Computed values

surface reaction N2H4(ads) → 2 NH2(ads) on Mo(321) with 1.8 preadsorbed acetylacetonate ligands per nm², 1.67 nm² cell, acac: acetylacetonate by rev-vdW-DF2 (remark: this method missed its lab check on clean surfaces' barriers; the layer has a lower arrangement that the search missed) -> barrier height from the adsorbed reactant to the transition state 0.15 eV, E_a,rev (from separately adsorbed products) 3.61 eV
the reaction IrCp(CO)2* → IrCp(CO)* + CO* on Ir(211) precovered with 7.7 NH per nm², 1.82 nm² cell by rev-vdW-DF2 (remark: this method missed its lab check on clean surfaces' barriers) -> barrier height from the adsorbed reactant to the transition state 0.34 eV, transition-state energy referenced to the vapour-phase reactant -2.46 eV, ΔE_a,app (covered − clean), with gas-phase reference states 2.37 eV
Rh(CH2CHCH2)(CO)2(a) → Rh(CH2CHCH2)(CO)(a) + CO(a) on Rh(111) precovered with 6.0 × 10¹⁴ NH/cm², periodic surface cell of 1.01 square nanometres by RPBE//rev-vdW-DF2 (remark: the layer rearranges into a higher form than its reference, and a lower one may exist) -> barrier height from the adsorbed reactant to the transition state 0.15 eV, transition-state energy referenced to the vapour-phase reactant -0.30 eV, ΔE_a,app (covered − clean), with gas-phase reference states 1.11 eV
the reaction HI* → H* + I* on Ru(0001) precovered with 2.9 PF3 per nm², 1.02 nm² cell by optB88-vdW//rev-vdW-DF2 (remark: the same calculation in rev-vdW-DF2 missed its lab check on clean surfaces' barriers; the saddle is mainly another motion than the bond's breaking) -> barrier height from the adsorbed reactant to the transition state 0.04 eV, E_a,rev (from separately adsorbed products) 2.12 eV